| Crystal | System | Theory | Remark | Result |
|---|---|---|---|---|
| single Al atom on suspended 1H-MoS2 monolayer with a 21.8° 5-7 tilt grain boundary having Mo-Mo bonds | at its deepest site | r2SCAN+rVV10 | - | distance from the sheet's mid-plane 1.34 Å; Bader charge of Al 2.01 e; Hirshfeld moment of Al 0.00 μB; net spin moment 1 μB; shortest Al-S distance 2.16 Å; shortest Al-Mo distance 2.52 Å |
| single In adatom on suspended graphene containing a H-passivated divacancy, one H on each of its 4 edge atoms | at the transition state for passing through | r2SCAN+rVV10 | - | distance from the sheet's mid-plane 0.02 Å; Bader charge of In 1.31 e; Hirshfeld moment of In 0.00 μB; net spin moment 0 μB; shortest In-C distance 2.13 Å; deformation energy of the sheet 5.43 eV |
| Ru on free-standing graphene with an O_4 divacancy (O substituting rim carbons) | where it lands | r2SCAN+rVV10 | this method missed its lab check | distance from the sheet's mid-plane 0.40 Å |
| one Sc atom on free-standing pristine monolayer 1H-NbS2 | where it lands | rev-vdW-DF2 | the same calculation in r2SCAN+rVV10 missed its lab check | distance from the sheet's mid-plane 2.67 Å |
| one molybdenum atom on an unsupported, defect-free monolayer of 1H-MoS2 | where it lands | r2SCAN+rVV10 | this method missed its lab check | distance from the sheet's mid-plane 2.78 Å |
| lone Zr atom on substrate-free pristine single-layer graphene | where it lands | r2SCAN+rVV10 | this method missed its lab check | distance from the sheet's mid-plane 2.01 Å |
| one Cr atom on free-standing monolayer 1H-MoS2 with O in place of both S atoms of one column | where it lands | r2SCAN+rVV10 | this method missed its lab check | distance from the sheet's mid-plane 2.40 Å |
| lone Ni atom on free-standing graphene with a six-atom hole made by deleting a single ring | where it lands | r2SCAN+rVV10 | this method missed its lab check | distance from the sheet's mid-plane 0.00 Å |
| lone Cs atom on free-standing graphene with a six-atom hole made by deleting a single ring | at the transition state for passing through | r2SCAN+rVV10 | - | distance from the sheet's mid-plane 0.00 Å; Bader charge of Cs 0.84 e; Hirshfeld moment of Cs 0.07 μB; net spin moment 1 μB; shortest Cs-C distance 2.85 Å; deformation energy of the sheet 0.15 eV |
| single Pd atom on freestanding pristine monolayer InSe | at the transition state for passing through | r2SCAN+rVV10 | - | distance from the sheet's mid-plane 1.14 Å; Bader charge of Pd -0.25 e; Hirshfeld moment of Pd 0.00 μB; net spin moment 0 μB; shortest Pd-In distance 2.58 Å; shortest Pd-Se distance 2.79 Å |
| lone platinum (Pt) atom on free-standing pristine graphene, lattice stretched 4% in both in-plane directions | where it lands | r2SCAN+rVV10 | this method missed its lab check | distance from the sheet's mid-plane 2.00 Å |
| one Ti adatom on free-standing monolayer h-BN with a four-atom hole (one N and its three neighbours) whose 6 rim atoms are replaced by O | at the transition state for passing through | r2SCAN+rVV10 | - | distance from the sheet's mid-plane 0.02 Å; Bader charge of Ti 0.78 e; Hirshfeld moment of Ti 2.41 μB; net spin moment 2 μB; shortest Ti-O distance 2.35 Å; shortest Ti-B distance 2.74 Å |
| single Cs atom on free-standing monolayer 1H-MoS2 with a V_MoS6 vacancy complex (one Mo and its six S neighbours missing) | where it lands | r2SCAN+rVV10 | this method missed its lab check | distance from the sheet's mid-plane 3.00 Å |
| single Mo atom on suspended graphene with one C vacancy and N substituted at all 3 rim sites | at the transition state for passing through | r2SCAN+rVV10 | - | distance from the sheet's mid-plane 1.12 Å; Bader charge of Mo 1.44 e; shortest Mo-N distance 1.84 Å; shortest Mo-C distance 2.47 Å; deformation energy of the sheet 4.13 eV |
| one Al atom on a perfect hexagonal SiO2 bilayer sheet without a substrate | where it lands | r2SCAN+rVV10 | this method missed its lab check | distance from the sheet's mid-plane 4.76 Å |
| single Pt atom on suspended 1H-MoS2 monolayer with a 21.8° 5-7 tilt grain boundary having Mo-Mo bonds | where it lands | r2SCAN+rVV10 | this method missed its lab check | distance from the sheet's mid-plane 1.23 Å |
| one Ga atom on a free-standing h-BN monolayer with a four-atom vacancy (one B atom plus its three nearest neighbors removed) | where it lands | r2SCAN+rVV10 | this method missed its lab check | distance from the sheet's mid-plane 1.76 Å |
| W adatom on a free-standing 1H-MoSe2 monolayer with two neighbouring V_Se2 column vacancies, top and bottom Se missing in each | where it lands | r2SCAN+rVV10 | this method missed its lab check | distance from the sheet's mid-plane 1.53 Å |
| one W atom on free-standing graphene with a Stone-Wales defect | at the transition state for passing through | r2SCAN+rVV10 | - | distance from the sheet's mid-plane 0.12 Å; Bader charge of W 1.71 e; Hirshfeld moment of W 0.87 μB; net spin moment 2 μB; shortest W-C distance 1.94 Å; deformation energy of the sheet 9.05 eV |
| one strontium atom on an unsupported, defect-free monolayer of 1H-NbS2 | at the transition state for passing through | rev-vdW-DF2 | - | distance from the sheet's mid-plane 0.55 Å; Bader charge of Sr 1.35 e; Hirshfeld moment of Sr 0.00 μB; net spin moment 0 μB; shortest Sr-S distance 2.67 Å; shortest Sr-Nb distance 3.21 Å |
| one Ta atom on free-standing pristine monolayer 1H-MoS2 | where it lands | r2SCAN+rVV10 | this method missed its lab check | distance from the sheet's mid-plane 2.52 Å |
| one W atom on a free-standing h-BN monolayer with a four-atom vacancy (one N atom plus its three nearest neighbors removed) | where it lands | r2SCAN+rVV10 | this method missed its lab check | distance from the sheet's mid-plane 0.03 Å |
| Rh adatom on a free-standing 1H-WS2 monolayer with two neighbouring V_S2 column vacancies, top and bottom S missing in each | where it lands | r2SCAN+rVV10 | this method missed its lab check | distance from the sheet's mid-plane 1.92 Å |
| single Al atom on free-standing monolayer 1H-WS2 with a V_WS6 vacancy complex (one W and its six S neighbours missing) | where it lands | r2SCAN+rVV10 | this method missed its lab check | distance from the sheet's mid-plane 0.00 Å |